DFT results

hcp Li (P63/mmc) by GGA-PBEsol -> calculated bandgap energy 0.00 eV [expt.: Li (phase not stated): band gap = 0 eV (a metal, no gap)]
SnHf2S4Se2 (P-3m1, no. 164), +3.6% shear, axes [0001] and [1-100] by vdW-DF -> strain energy 0.443 meV per atom, σ_shear 0.142 GPa